* Pd<sub>6</sub>Ag<sub>5</sub>Sn (No. 10), neutral palladium antisite on the silver site (PdAg) (next to 2 Ag, 8 Pd and 2 Sn), 24-atom cell: HISS near-Fermi-level density of states (DOS, window half-width ≈ 0.4 eV) 0.205 states/eV per atom
* Ni<sub>2</sub>SnAs (No. 59), cadmium at the tin position (CdSn), 1 in 8: HSE06 near-Fermi-level density of states (DOS, window half-width ≈ 0.4 eV) 0.336 states/eV per atom
* Ru<sub>2</sub>Cu<sub>7</sub>Al<sub>3</sub> (No. 156), zinc at the copper position (ZnCu) (next to 4 Al and 10 Cu), 14.3% Zn: BEEF-vdW near-Fermi-level density of states (DOS, window half-width ≈ 0.4 eV) 0.546 states/eV per atom
* Ba2Zn4Ga3Si (P-4m2): BEEF-vdW near-Fermi-level density of states (DOS, window half-width ≈ 0.4 eV) 0.463 states/eV per atom
* lead dioxide (No. 62), rhenium at the lead position (RePb), 1 in 8: HSE12s near-Fermi-level density of states (DOS, window half-width ≈ 0.4 eV) 0.065 states/eV per atom
* Ti<sub>10</sub>Sn<sub>7</sub> (No. 162), scandium at the titanium position (ScTi) (14-fold site), 1 in 20: HSE06 near-Fermi-level density of states (DOS, window half-width ≈ 0.4 eV) 0.590 states/eV per atom
* TaNi3Al2 (P4/mmm): N12 near-Fermi-level density of states (DOS, window half-width ≈ 0.4 eV) 0.636 states/eV per atom
* TiIrCo2 (P4/mmm), Zr substituting for Ti, 1 in 8: HSE06 near-Fermi-level density of states (DOS, window half-width ≈ 0.4 eV) 0.520 states/eV per atom
* Zr<sub>2</sub>V<sub>2</sub>CuAg<sub>3</sub>Ga<sub>8</sub> (No. 42): r²SCAN+D3(BJ)-ATM (remark: doubtful: the cells may be in different spin or electronic states, so their differences needn't come from the stated change) near-Fermi-level density of states (DOS, window half-width ≈ 0.4 eV) 0.551 states/eV per atom
* Y<sub>2</sub>IrRh (No. 123): LDA near-Fermi-level density of states (DOS, window half-width ≈ 0.4 eV) 0.441 states/eV per atom
* GeTiTe<sub>3</sub>, neutral titanium vacancy (VTi) in a sheet, 30-atom cell: r²SCAN+D3(BJ) near-Fermi-level density of states (DOS, window half-width ≈ 0.4 eV) 0.415 states/eV per atom, spin polarization ratio near the Fermi energy 43.01 %, total magnetic moment per cell 2.001 Bohr magnetons, maximum local spin moment 0.655 Bohr magnetons
* Ir2AuTe4 (Fd-3m), P_Te defect, 1 of 32 replaced: r²SCAN+SOC near-Fermi-level density of states (DOS, window half-width ≈ 0.4 eV) 0.314 states/eV per atom